First-principles data

rev-vdW-DF2 run on bare Ni(111), ordered monolayer of the thiol C18H38S (R-SH → RS* + ½ H2, R = octadecyl), 5.5 molecules per nm², 2 per cell (remark: this kind of calculation missed its lab check; such changes were mostly too negative) finished: change in work function on coating = -1.85 eV
HISS run on interstitial C near the polar-face SiO₂/4H-SiC interfaces, model 3, 0.6 Å into the amorphous SiO2 from interface 2, the C face, (000-1), of 4H-SiC against SiO2, bonded to 1 C + 1 O at charge +2, bonded to 1 C + 1 H + 2 Si at charge -2, Fermi level at the VBM of 4H-SiC, against graphite (remark: one site in one model; includes a wider rearrangement of the stack; the defect moves or rebonds away from this site; not converged with the cell's size; not checked against measurements) finished: formation energy (charge +1) = 1.80 eV
LAK on r²SCAN geometries run on GaAlAs₂ (P-4m2) containing 1.4×10²¹ Zn atoms/cm³ in place of 12.5% of the Al atoms, ordered alloy, periodic array of neutral dopants, at the undoped r2SCAN lattice, no spin-orbit coupling (remark: not checked against measurements) finished: band velocity relative to the undoped band's (corrected for the array's band folding, at the Fermi surface) = 1.01, spectral weight kept by the unfolded band (at the Fermi surface) = 79 %, share of the band on Zn (at the Fermi surface) = 5.7 %, share of the band on the replaced atom before doping (at the Fermi surface) = 1.1 %
DFT-PBEsol run on Mg_6 supported on CH₃-passivated Si(111), every top-layer Si atom capped by a single CH₃, lowest form found, unreacted with the surface (remark: the same calculation in r2SCAN+rVV10 missed its lab check; a larger cell may hold a lower, longer shape; the heaped form may be barely stable, or a saddle) finished: binding energy per atom against isolated adatoms (positive if bound) = 0.47 eV, energy to detach one atom as an isolated adatom = 0.58 eV, energy per atom relative to the bulk metal = 1.19 eV, binding energy per atom against free atoms (positive if bound) = 0.52 eV, energy to split into adsorbed clusters of 4 and 2 atoms = 0.91 eV, energy to split into adsorbed clusters of 3 and 3 atoms = 1.35 eV
transition-state theory with Eckart tunneling on r²SCAN-D4//ωB97X-D3(BJ) run on gas-phase ligand exchange MoHCp(CO)3 + Al(CH3)3 → Mo(CH3)Cp(CO)3 + AlH(CH3)2 (remark: not checked against measurements) finished: log10 of the rate constant in cm³ molecule⁻¹ s⁻¹ (100 °C, high-pressure limit) = -39.7, log10 of the rate constant in cm³ molecule⁻¹ s⁻¹ (200 °C, high-pressure limit) = -34.6, log10 of the rate constant in cm³ molecule⁻¹ s⁻¹ (300 °C, high-pressure limit) = -31.2, log10 of the rate constant in cm³ molecule⁻¹ s⁻¹ (400 °C, high-pressure limit) = -28.8
r²SCAN+rVV10 run on SiOₓ glass (x = 1.5, simulated as Si₄₄O₆₆), reaction Si-Si + H2 → Si-H + H-Si of one molecule with one Si-Si bond, at one 2.41 Å bond picked as typical, with the attacked Si bonded to 4 Si, and the leaving Si to 2 O and 2 Si at angles of 102°, 110° and 118° to the bond (remark: not checked against measurements; the glass is a bond-switching model) finished: energy of the molecule beside the bond before it reacts (relative to the free gas and the empty glass) = -0.14 eV
r²SCAN on HSE06 geometries run on diamond (C), Mn on C's site, charge 0, spin 1/2, about D2d symmetry, nucleus: C with 4 C at 1.51 to 1.55 Å, 2.55 Å from the atom with the most spin, mean of 4 alike finished: net spin on the atom (in its Voronoi cell) = 0.017 electrons
r²SCAN+rVV10 run on single Cl adatom on a free-standing 2H-WSe₂ monolayer biaxially strained by −2% (compressive) finished: most stable charge with Fermi level in mid gap = -1 e